Calculated properties

compound	case	functional	remark	result
missing arsenic atom near the interface of Al0.25Ga0.75As coherently grown on GaAs(001)	2.1 Å into the Al0.25Ga0.75As from interface 1, at a site bonded to 1 Al + 3 Ga	r²SCAN	one site in one model; a metastable level in HSE06; the same calculation in HSE06 missed its lab check	transition level above valence band of GaAs (+1/0) 0.41 eV
H interstitial near the interface between Al2O3 and As-terminated GaAs(001)	1.0 Å into the GaAs from interface 2, the lower As-terminated (001) face of GaAs against Al2O3, bonded to 1 As at charge +1, bonded to 1 As at charge -1	r²SCAN	one site in one model; one charge is only metastable; the same calculation in HSE06 missed its lab check	transition level above valence band of GaAs (+1/0) 1.12 eV
H interstitial near where pseudomorphic In0.5Ga0.5P meets the (001) face of GaAs	7.1 Å into the GaAs from interface 1, bonded to 1 As + 1 Ga at charge +1, bonded to 1 Ga at charge -1	r²SCAN	one site in one model; one charge is only metastable; the same calculation in HSE06 missed its lab check	transition level above valence band of GaAs (+1/0) 0.95 eV
vacant O site near the boundary between HfO2 and GaAs(110)	4.2 Å into the amorphous HfO2 from interface 1, the upper (110) face of GaAs against HfO2, at a site bonded to 4 Hf	HSE06	one site in one model; one charge is only metastable; the glass itself may hold the carrier; the defect moves or rebonds away from this site; includes a wider rearrangement of the stack; a lower structure may be missing; this method missed its lab check	transition level above valence band of GaAs (+2/0) 1.39 eV; transition level below conduction band of GaAs (+2/0) -0.14 eV; transition level above valence band of amorphous HfO2 (+2/0) 4.82 eV; transition level below conduction band of amorphous HfO2 (+2/0) 0.73 eV